DFT results

formula  symmetry  method  reflectance at a wavelength of 450 nm [%]  reflectance at a wavelength of 550 nm [%]  reflectance at a wavelength of 633 nm [%]  reflectance at a wavelength of 650 nm [%]
TiNbNi  Ima2  r²SCAN  55  60  66  66
CaNiIn$_{4}$  Cmcm  r²SCAN  62  64  66  67
ZrCoPdAl  F$\bar{4}$3m  r²SCAN  44  50  46  45
Ti$_{4}$Zn$_{3}$  P6/mmm  r²SCAN  49  57  58  57
CaLa$_{2}$Rh$_{2}$  P4/mbm  r²SCAN  57  52  54  56
BaCu$_{2}$Sn$_{2}$  C2/m  r²SCAN  47  51  46  45
TiZn3  P63/mmc  r²SCAN  48  48  47  49
Pd$_{4}$SnTe  Cmcm  r²SCAN  49  53  59  61